Computed values

Compound, Space group, System, Functional, Remark, E_vac − E_VBM [eV], measured
Ba₂₄NiZr₅O₃₆ (11-20), "P-3, No. 147", no spin, DFT (r2SCAN), -, 3.36, -
Tl2S3, R-3m, (0001) surface, r²SCAN+rVV10, -, 6.69, -
Sr2ZnMoO6, I4/m, (100) surface, DFT (r2SCAN), -, 5.90, -
CuP2, P21/c, (100) surface, r²SCAN+rVV10, -, 4.24, -
Cd3Te2Se, Imm2, (010) surface, r²SCAN+rVV10, -, 5.64, -
BaTi₄O₉ (001), "Pmmn, No. 59", -, DFT (r2SCAN), -, 7.40, -
MgB₂C₂ (010), "Pnnm, No. 58", -, r²SCAN+rVV10, -, 2.66, -
Sc2Si2O7, P-1, (10-2) surface, DFT (r2SCAN), -, 7.22, -
Ho₃ONSe₂ (20-1), "C2/m, No. 12", -, DFT (r2SCAN), 4f levels left out, 5.10, -
tetradymite-type Sb₂Te₂Se (0001), -, -, r²SCAN+rVV10, -, 4.98, -
NaCuSe₂ (001), "P2₁/c, No. 14", -, DFT (r2SCAN), -, 3.40, -
Bi₂GeSe₄ (0001), "R-3m, No. 166", -, r²SCAN+rVV10, -, 5.88, -
stannite Cu₂HgSiTe₄ (001), "I-42m, No. 121", -, r²SCAN+rVV10, -, 4.77, -
hexagonal Cs₂NaFeF₆ (01-12), "R-3m, No. 166", -, r²SCAN+U, -, 6.06, -
LuAcO₃ (100), "Pnma, No. 62", -, DFT (r2SCAN), -, 5.20, -
inverse spinel Zn₂SnO₄ (100), "P4₁22, No. 91", -, DFT (r2SCAN), -, 6.37, Zn2SnO4 (Fd-3m): ionisation energy 7.94 eV